Calculated properties

In-Ga-Zn oxide (amorphous, 10:1:1 metal atomic ratio), In atom (bonded to 6 O; 2.67 Å from the defect) at interstitial H (charge +1; as a hydroxyl; nearest metals In at 2.6 Å, Ga at 2.7 Å, In at 2.7 Å, In at 3.3 Å and In at 3.4 Å) by HSE06 on r2SCAN geometries (remark: such values missed their lab check, which had only other elements; a learned potential made the glass; includes a lasting rearrangement of the glass) → quadrupole coupling C_Q of ¹¹⁵In -94 MHz
AlH2Cp adsorbed on Al/Cu-terminated η2-CuAl(001) (axes b < c < a) by rev-vdW-DF2 → shortest bond from adsorbate Al to surface Cu 2.56 Å, shortest bond from adsorbate Al to surface Al 2.69 Å, shortest bond from adsorbate H to surface Al 1.73 Å, longest C-C bond length within the adsorbate 1.46 Å, longest Al-C bond length within the adsorbate 2.55 Å, longest Al-H bond length within the adsorbate 1.77 Å
amorphous HfO₂ on single-layer MoS₂, O atom (bonded to 2 Hf at 2.15 to 2.22 Å with an angle of 96°; 0.0 Å from the defect's centre; 1.2 Å into the amorphous HfO2 from the interface) at an O dangling bond (backed by two Hf) (charge 0; spin moment 1 μB; 1.2 Å into the amorphous HfO2 from the interface) in a stack by HSE06 on HSE06+D3(BJ) geometries (remark: one small model of the interface) → intrinsic-atomic-orbital (IAO) charge of O (ground state) -0.50 e
additional ruthenium atom in the amorphous WO₃ matrix, charge state q = +3, electron chemical potential at midgap, average over the cells' most stable sites by r2SCAN+rVV10 on r2SCAN geometries (remark: not checked against measurements; a learned potential made the glass; the glass settled further in some cells) → solution energy (against bulk Ru) -1.33 eV, solution energy (against a free Ru atom) -8.00 eV
an N vacancy with added F near the interface of pseudomorphic Al0.25Ga0.75N on GaN(0001), 1.0 Å into the Al0.25Ga0.75N from interface 1, the Ga face, (0001), of GaN against Al0.25Ga0.75N by DFT-r2SCAN (remark: one site in one model; not checked against measurements) → binding energy (positive if bound) relative to interstitial F 4.5 Å into the Al0.25Ga0.75N (Fermi level at the VBM of GaN) 6.56 eV, binding energy (positive if bound) relative to interstitial F 4.5 Å into the Al0.25Ga0.75N (Fermi level at mid-gap of GaN) 4.20 eV, binding energy (positive if bound) relative to interstitial F 4.5 Å into the Al0.25Ga0.75N (Fermi level at the CBM of GaN) 2.24 eV
reaction Al(EtCp)(CH3)2* → Al(CH3)2* + (EtCp)* on Al-terminated Ni2Al3(10-11) by r2SCAN+rVV10//rev-vdW-DF2 (remark: the same calculation in rev-vdW-DF2 missed its lab check; an adsorbate's ring lies on the surface, and has nearly left its metal) → activation barrier from the adsorbed reactant 0.02 eV
cristobalite-like GeSe2 in I-42d, Sr on Ge's site by DFT-HSE06 → distance from the Sr atom to its nearest neighbour, Se (charge +2) 2.88 Å, displacement of the Sr atom from the lattice site (charge +2) 2.08 Å, distance from the Sr atom to its nearest neighbour, Se (charge 0) 2.86 Å, displacement of the Sr atom from the lattice site (charge 0) 2.55 Å, distance from the Sr atom to its nearest neighbour, Se (charge -2) 2.90 Å, displacement of the Sr atom from the lattice site (charge -2) 0.07 Å
a-In-Zn-O (cation ratio In:Zn = 1:2), H atom (neighbours In at 1.80 Å (which has 4 O); nearest O at 2.71 and 2.73 Å) at an O vacancy holding two H (charge 0; as two H on metals; the missing O was bonded to 1 In and 3 Zn; nearest metals Zn at 1.9 Å, Zn at 2.0 Å, In at 2.1 Å, Zn at 2.7 Å and Zn at 2.9 Å) by LAK on r2SCAN geometries (remark: such values missed their lab check, which had only other elements; a learned potential made the glass) → quadrupole coupling C_Q of ²H 0.053 MHz, field-gradient asymmetry η 0.04